Simulation summary

[rev-vdW-DF2//r2SCAN+rVV10] H-covered Si(001)-2×1, strained by −1.5% in its plane, neutral S atom on Si's site, 2.29 nm² cell (remark: r2SCAN+rVV10 missed its lab check; the dopant has lost some of that site's bonds): E_seg(9→2), negative = favourable = -0.12 eV